When a surface Co atom (bonded to 9 Co, and to I of the adsorbate; level with the adsorbate-free surface's top heavy atom; one of 10 alike) beside reacted SiI4 (split into Si (on Co) and 4 × I (on Co)) on bare Co(0001) (coverage 1.19 per nm²) is calculated with r²SCAN ΔSCF on r²SCAN+rVV10 geometries (remark: its lab check passed, but had no case like this; its calibration, in a metal, may not carry over; other products may be lower; about the mean of a spin-split line), the Co 2p3/2 core-level binding energy relative to EF (calibrated against one experimental peak) is 778.31 eV.